Calculated properties

InGaZnO₄ in the amorphous phase, O atom (bonded to 1 Ga and 2 Zn; 3.39 Å from the defect) at interstitial H (charge +1; as a hydroxyl; nearest metals Zn at 2.3 Å, Zn at 2.3 Å, Zn at 2.6 Å, Zn at 2.6 Å and In at 2.8 Å)
functional: r2SCAN meta-GGA
remark: such values missed their lab check; a learned potential made the glass
quadrupole coupling C_Q of ¹⁷O: 4.32 MHz
field-gradient asymmetry η: 0.45